1. orthorhombic Ba₄CoNbO₈ (space group Cmmm), (111) face, outermost layer O, subsurface 2 Ba: r2SCAN+U O surface-atom displacement along the outward normal, referenced to the slab center -0.03 angstrom
2. tetragonal TaTe₄ (tantalum tetratelluride) (space group P4/mcc), (210) face, outermost layer Te, subsurface Te, a half-occupied layer of Te and Te: r2SCAN+rVV10 Te surface-atom displacement along the outward normal, referenced to the slab center -0.30 angstrom
3. VCr2AlB4 (space group Pmmm), (001) surface, ending in half a plane of Al over Cr: r2SCAN Al surface-atom displacement along the outward normal, referenced to the slab center 0.00 angstrom
4. chalcopyrite-type LiPN₂, (101) face, outermost layer a half-occupied layer of N, subsurface Li: r2SCAN N surface-atom displacement along the outward normal, referenced to the slab center 0.10 angstrom
5. CuAl (space group Pmma), (101) surface, ending in Al over Cu: r2SCAN Al surface-atom displacement along the outward normal, referenced to the slab center -0.09 angstrom
6. Zn2MnPd2O8 (space group C2/m), (310) surface, ending in O over O: r2SCAN O surface-atom displacement along the outward normal, referenced to the slab center -0.05 angstrom
7. K-phase YSiO₂N (space group C2/c), (110) face, outermost layer N, subsurface Si: r2SCAN N surface-atom displacement along the outward normal, referenced to the slab center 0.07 angstrom
8. monoclinic Hf₃Zr₂Fe₂ (space group C2/m), (201̄) face, outermost layer a half-occupied layer of Zr, subsurface Hf: r2SCAN Zr surface-atom displacement along the outward normal, referenced to the slab center -0.33 angstrom